the gas-phase dissociative ionization e⁻ + CH2=CF → CH2C + F⁺ + 2 e⁻, parent molecule: 1-fluorovinyl radical / ωB97M-V//ωB97X-D3(BJ) (remark: not checked against measurements) / thermochemical threshold energy at 0 K 21.23 eV
a-InGaZnO (In:Ga:Zn = 3:1:1), Zn atom (bonded to 4 O; 3.71 Å from the defect) at an O vacancy holding two H (charge +2; as one H on metal and a hydroxyl; the missing O was bonded to 3 In and 1 Ga; nearest metals Ga at 1.7 Å, In at 2.3 Å, In at 2.6 Å, In at 2.9 Å and In at 3.3 Å) / DFT (r2SCAN) (remark: such values missed their lab check; a learned potential made the glass) / quadrupole coupling C_Q of ⁶⁷Zn 35.7 MHz / field-gradient asymmetry η 0.67
intermediate in the aqueous cleavage of the Ti-O bond of TiF3-OTi(OH)3 (a cluster model of TiO2) by HF with H3O⁺, 3 further explicit waters, etchant at 1 mol/L, its parts already together, a path on which the metal first binds the new group; at this point: with the bond whole and a new group other than water on the metal / ωB97M-V/SMD//B3LYP-D4 / Ti-O Wiberg bond order (bond to the leaving group) 0.61 / intrinsic atomic orbital charge on the central Ti 1.63 e / intrinsic atomic orbital charge on the leaving O -0.66 e
a free-standing (010) film of 12 cation layers cut from polar orthorhombic (Pca21) Hf0.5Zr0.5O2, polar axis c, Hf and Zr in alternate planes, bare / r2SCAN+rVV10 (remark: not checked against measurements; the k-mesh can miss a band edge) / electron affinity (from the bulk band edge, mean of both faces) 3.05 eV
w-AlN, interstitial P (P(i)), direction-averaged, defect charge -1, carrier-phonon scattering not included / PBEsol (partly with r2SCAN force constants) + T-matrix and Boltzmann transport (remark: the same calculation in r2SCAN missed its lab check on dopants that give free carriers; the defect's scattering is probably a little low) / lattice thermal conductivity at 300 K (1e17 defects/cm³) 310 W/(m K) / lattice thermal conductivity at 300 K (1e18 defects/cm³) 290 W/(m K) / lattice thermal conductivity at 300 K (1e19 defects/cm³) 207 W/(m K) / lattice thermal conductivity at 300 K (1e20 defects/cm³) 81.1 W/(m K)
tetragonal (P42/nmc) HfO2 with Y on 6.25% of the cation sites, Sc on 6.25% of the cation sites and compensating vacancies on 3.12% of the O sites, stress-free, one quasi-random Hf28Y2Sc2O62 cell / DFT-LDA (remark: not checked against measurements; the tetragonal cell is distorted, and is tetragonal only on average) / shortest edge of the pseudocubic cell 5.043 Å / middle edge of the pseudocubic cell 5.047 Å / longest edge of the pseudocubic cell 5.067 Å
gas-phase dissociative ionization e⁻ + SnMe3(OiPr) → SnMe3⁺ + OiPr + 2 e⁻ / PBE0-D3(BJ)//ωB97X-D3(BJ) (remark: not checked against measurements) / thermochemical threshold energy at 0 K 9.68 eV
Cu(100) (clean surface), ordered monolayer of the thiol C2H6S (R-SH → RS* + ½ H2, R = ethyl) / optB88-vdW on rev-vdW-DF2 geometries (remark: this kind of calculation missed its lab check; without the metal adatoms that real thiolates bind) / packing density with the lowest energy per molecule (out of 3.94, 4.51 and 5.26) 4.51 molecules/nm²
2H-MoSe2 (P63/mmc, hexagonal), interstitial N (N(i)) / DD-RSH-CAM (remark: not converged with the cell's size; a lower state may be missing; this method missed its lab check) / transition level above valence band (+1/0) 0.23 eV / transition level below conduction band (+1/0) 1.15 eV
gaseous NiF(dmap)⁺, doublet, cation of: (1-dimethylamino-2-propoxo)fluoronickel / ωB97X-D3(BJ) / Hirshfeld charge on the Ni atom 0.56 e / Hirshfeld charge on the F atom -0.25 e / Hirshfeld charge on the 1-dimethylamino-2-propoxo ligand 0.68 e / Hirshfeld spin population on the Ni atom 0.72 / Hirshfeld spin population on the F atom 0.07 / Hirshfeld spin population on the 1-dimethylamino-2-propoxo ligand 0.21
the aqueous cleavage of the Si-O bond of SiF3-OAs(OH)2 (a cluster model of arsenic-doped oxide) by HF, 3 further explicit waters, etchant at 1 mol/L, associative path / r2SCAN-D4/SMD//B3LYP-D4 (remark: this method missed its lab check) / Gibbs energy of the reactant complex relative to the separated reactants (25 °C) 14.8 kJ/mol / Gibbs energy of the first transition state relative to the separated reactants (Si-F forms and H transfer, 25 °C) 33.6 kJ/mol / Gibbs energy of the first intermediate relative to the separated reactants (adduct, 25 °C) -13.2 kJ/mol / Gibbs energy of the second transition state relative to the separated reactants (Si-O forms, 25 °C) 16.7 kJ/mol / Gibbs energy of the second intermediate relative to the separated reactants (adduct, 25 °C) 2.0 kJ/mol / Gibbs energy of the third intermediate relative to the separated reactants (adduct, 25 °C) -8.4 kJ/mol
trivalent silicon defect (bonded to two Si and one O) capped with Cl near the (001) Si/HfO2 interface, 0.6 Å above the lower Si(001)/HfO2 interface, in the Si, interface 2 / hybrid DFT (HSE06) (remark: one site in one model; shallow levels aren't counted; a lower structure may be missing) / stable charge across the gap of Si 0.00 e
α-cristobalite SiO2(101) with 4.9 Si-CH3 per nm², etch step (*O)3Si(CH3) + H2O(g) → (*O)2Si(CH3)(OH) + *OH (H2O breaking the Si-O back bond), computational cell spanning 1.63 nm² in the surface plane / r2SCAN+rVV10 / zero-point correction to the activation barrier (from the adsorbed state) -0.04 eV / zero-point correction to the transition-state energy (relative to the separated reactants) 0.05 eV / zero-point correction to the adsorption energy before reaction 0.09 eV / zero-point correction to the reaction energy (from the separated reactants to the product) 0.11 eV
elementary step SiCl3N(CH3)2* → SiCl2N(CH3)2* + Cl* at the Ni/Si-terminated (111) surface of NiSi / harmonic transition-state theory on RPBE//rev-vdW-DF2 (remark: the saddle is mainly another motion than the bond's breaking) / log10 of the backward rate constant in s⁻¹ (300 °C, per site at unit coverages) -6.0 / log10 of the reaction probability per collision from the gas (300 °C) -16.1
the gas-phase dissociation IrCp(C2H4)(CO)⁻ → Ir(C2H4)(CO) + Cp⁻ / ωB97M-V//ωB97X-D3(BJ) (remark: not checked against measurements; the ion is at best metastable; a dipole-bound anion wouldn't show in this basis) / dissociation energy at 0 K 1.90 eV
Zn0.67Mg0.33O (wurtzite), Ce content 4.17% of cation sites, compensating cation vacancies 4.17% of cation sites, single-domain, fully relaxed Zn28Mg16Ce2O48 supercell, one special quasi-random structure / hybrid DFT (HSE06) (remark: not checked against measurements) / piezoelectric constant e33 1.41 C/m² / piezoelectric constant e31 -0.40 C/m² / piezoelectric constant e15 -0.33 C/m² / piezoelectric constant e31,f of a clamped film -1.22 C/m²
gas-phase dissociative electron attachment e⁻ + NbO(OMe) → NbO + OCH3⁻ / PBE0-D3(BJ)//ωB97X-D3(BJ) (remark: not checked against measurements) / thermochemical threshold energy at 0 K 2.59 eV
transition state of the gas-phase ligand exchange MoCp2Cl2 + AlH3 → MoHCp2Cl + AlH2Cl, on the singlet surface / ωB97X-D3(BJ) / Al-Cl distance (forming bond) 2.20 Å / Al-Cl Mayer bond order (forming bond) 0.83
amorphous ternary oxide containing gallium and zinc in a mole ratio of 1 to 1, Ga atom (bonded to 4 O at 1.80 to 1.90 Å), defect-free, melt-quenched sample 1 / LAK on r2SCAN geometries (remark: such values missed their lab check; a learned potential made the glass) / quadrupole coupling C_Q of ⁷¹Ga 14.4 MHz
adsorbed SF4 on hydroxylated alpha-Al2O3(0001), 15.3 bridging OH/nm², adsorbed as the whole molecule, 0.73 per square nanometre / r2SCAN+rVV10 (remark: not checked against measurements) / adsorption energy (negative if bound) -0.80 eV
3-atom gold cluster supported on bare β-Mo2N(001), lowest-energy structure lying parallel to the surface / DFT (PBEsol) (remark: the flat form isn't level) / shortest Au-Au distance within the cluster 2.60 Å / shortest distance to a surface Mo atom 2.67 Å / net Bader charge on the cluster -1.25 e / net Hirshfeld spin moment on the cluster 0.0 μB / adhesion energy against the free cluster frozen in this shape (positive if bound) 7.21 eV
an isolated pair of neutral Be and Cd atoms, lowest electronic state found, classical scattering by the repulsive part of the potential, by centre-of-mass energy / scalar-relativistic MP2 (remark: not checked against measurements; less sure, as one determinant describes the pair poorly) / momentum-transfer cross section (at 100 eV) 2.36 Å² / momentum-transfer cross section (at 300 eV) 1.30 Å² / momentum-transfer cross section (at 1000 eV) 0.566 Å² / momentum-transfer cross section (at 3000 eV) 0.237 Å²
m-HfO2, Ti incorporated on the Hf sublattice (Ti(Hf)), charge -2, spin 1, about C1 symmetry, nucleus: Ti with 7 O at 2.14 to 2.34 Å, part of the defect and with the most spin / r2SCAN on HSE06 geometries (remark: transition-metal guests' couplings missed their lab check; much of the isotropic part may be the PAW potential's error; the orbital term is left out, and may be large; in a test radical the isotropic part was over 25% off the all-electron value) / isotropic ⁴⁷Ti hyperfine coupling a 20.3 MHz
fluorine substituting for oxygen in amorphous indium gallium zinc oxide (In:Ga:Zn = 2:3:1), original O coordination: 1 Ga at 1.91 Å, 2 Zn at 1.95 and 1.98 Å, 1 In at 2.20 Å, electron chemical potential at the CBM, referred to half a molecule each of F2 and O2 / DFT (r2SCAN) (remark: a learned potential made the glass; not checked against measurements; one site in one model; the ion has left its site, so it's more like an interstitial near a neutral vacancy) / formation energy (charge -1) 0.75 eV
bare Si(111), with adatoms and rest atoms (2×2), recoil ejection of Si from the surface, kick along the outward normal to the Si atom, which has 3 Si-Si bonds to the surface and lies 0.70 Å below the highest atom, 1.54 nm² cell at 0 K, one trajectory after a recoil of 7.681 eV / r2SCAN molecular dynamics / gain in potential energy (at 7.55 fs) 0.88 eV / gain in potential energy (at 16 fs) 2.78 eV / gain in potential energy (at 24.59 fs) 4.37 eV / gain in potential energy (at 38.27 fs) 5.72 eV / gain in potential energy (at 57.26 fs) 6.59 eV / gain in potential energy (at 80.94 fs) 6.88 eV
ordered GeSe0.75S0.25 (P-1, triclinic), C incorporated on the Ge sublattice (C(Ge)), ordered-alloy cell, site 2i, Se coordination number 3, mean interatomic distance to these Se atoms 2.55 Å / r2SCAN+rVV10 / unpaired electrons (charge +2) 0.0 / unpaired electrons (charge +1) 1 / unpaired electrons (charge 0) 0.0 / local moment on the C atom (charge +1, in its PAW sphere) 0.35 μB
Al(C2H5)2F* → Al(C2H5)2* + F* on the Al-terminated RuAl(100) surface / r2SCAN+rVV10//rev-vdW-DF2 (remark: this method puts whole depositions too far uphill) / reaction energy (each species adsorbed separately) 1.00 eV
monoclinic ZrO2, Ge–O complex (Ge(Zr)–O(i)), O site (4 × Zr, 2.15–2.27 Å), q = 0 / DFT (r2SCAN) (remark: such values missed their lab check, which had only other elements) / initial-state Zr 3d binding-energy shift from the perfect crystal (one atom 3.1 Å from the defect's centre, the lower in value of 2 sorts there) -0.15 eV / initial-state Zr 3d binding-energy shift from the perfect crystal (one atom 3.1 Å from the defect's centre, the higher in value of 2 sorts there) -0.03 eV / initial-state Zr 3d binding-energy shift from the perfect crystal (one atom 3.7 Å from the defect's centre) -0.25 eV / initial-state Zr 3d binding-energy shift from the perfect crystal (one atom 3.9 Å from the defect's centre) -0.08 eV / initial-state Zr 3d binding-energy shift from the perfect crystal (one atom 4.0 Å from the defect's centre) 0.08 eV
hexafluorobutadiene adsorbed on bare amorphous InGaZnO4, coverage 0.86 per nm², intact / HSE06-D3//r2SCAN+rVV10 (remark: not checked against measurements; one small patch, and a learned potential made the glass; a bond of the surface opens) / adsorption energy (negative if bound) -3.04 eV
amorphous Si3N4, surface groups: 4.3 NH2/nm² + 4.3 NH/nm², reaction N-H* + MoO2Cl2 → N-MoO2Cl* + HCl at a full inhibitor layer of pivalic acid (bound by tBuCOOH + NH2* → C5H9O2* + NH3; 3.4 per nm²), supercell area 1.16 nm², p_gas = 10 Pa / transition-state theory on rev-vdW-DF2//r2SCAN+rVV10 (remark: not checked against measurements; from a constrained structure, not a true saddle; its edge-sharing tetrahedra may be unusually reactive; one patch of a glass that a learned potential made; the final products' energy is unknown; the slab has a lower form; with estimated vibrations) / log10 of the net rate per site in s⁻¹, ignoring competing reactions (250 °C) -32.3 / log10 of the net rate per site in s⁻¹, ignoring competing reactions (400 °C) -25.2 / log10 of the net rate per site in s⁻¹, ignoring competing reactions (550 °C) -20.6
N vacancy near the Si3N4/polar-Al0.25Ga0.75N interfaces, Al0.25Ga0.75N (000-1) N-face against Si3N4, interface 2, 5.8 Å into Al0.25Ga0.75N, site bonded to 2 Al + 2 Ga / hybrid DFT (HSE06) (remark: one site in one model; this method missed its lab check) / transition level above valence band of amorphous Si3N4 (+2/+1) 0.51 eV / transition level below conduction band of amorphous Si3N4 (+2/+1) 3.93 eV / transition level above valence band of Al0.25Ga0.75N (+1/0) 3.69 eV / transition level below conduction band of Al0.25Ga0.75N (+1/0) 0.03 eV / transition level above valence band of amorphous Si3N4 (+1/0) 3.29 eV / transition level below conduction band of amorphous Si3N4 (+1/0) 1.15 eV
a shorted capacitor of polar (Pca21) ZrO2 (001) between Pt(111) electrodes, 8 cation planes thick, fcc Pt strained to fit the film, abrupt single-domain model, polarization counted from cubic fluorite, planes counted from the interface that the polarization points away from / r2SCAN+rVV10 (remark: not checked against measurements; the electrode is strained by up to 5.3%; an electrode reconstructed) / mean cation Bader charge in cation plane 7 2.68 e / mean cation Bader charge in cation plane 8 2.51 e